Calculated properties

## Al$_{3}$Sc (L12, Cu3Au structure type), Σ5 (310)[001] symmetric tilt GB, Cl on Al site, substitutional at an Al site 1.8 Å from the GB plane, one solute per 1.06 nm²
DFT (r2SCAN) results
remark: not checked against measurements
impurity segregation energy with respect to a substitutional lattice site in bulk Al$_{3}$Sc (negative if bound): -1.68 eV